Simulation summary

## Co$_2$N (space group Pnnm), sheared by +1.8% between the [010] and [100] axes
HISS results
remark: doubtful: it relaxed to a cell whose proportions differ from the given one's by over 8%
density of states within about 0.2 eV of the Fermi level: 0.377 states/eV per atom
energy relative to the unstrained cell: 1.390 meV/atom
shear stress: 2.813 GPa

## TiPt$_2$Se$_4$Te$_2$ (space group P-3m1)
DFT-PBEsol results
density of states within about 0.2 eV of the Fermi level: 0.434 states/eV per atom
largest spin moment on one atom: 0.000 μB

## ScZrTi$_2$P$_2$ (space group I4mm)
DFT-r2SCAN results
density of states within about 0.2 eV of the Fermi level: 0.685 states/eV per atom
shear modulus (Hill average): 87.70 GPa
Young's modulus (Hill average): 217.6 GPa
elastic constant C11: 218.0 GPa
elastic constant C12: 117.2 GPa
elastic constant C13: 76.07 GPa

## In$_3$Al$_2$N$_2$As$_3$ (space group R3m)
r2SCAN+SOC results
density of states within about 0.2 eV of the Fermi level: 0.116 states/eV per atom